Simulation summary

* Ag2MnPbSe4 (No. 121): HSE06 net magnetic moment 0.62 μB per atom
* KSnSb (R3m): r2SCAN density 4.184 g/cm³, mean distance to the nearest neighbour 3.145 Å, lattice constant a 4.392 Å, lattice constant c 19.92 Å, mean distance from the K site to its 14 nearest neighbours 4.017 Å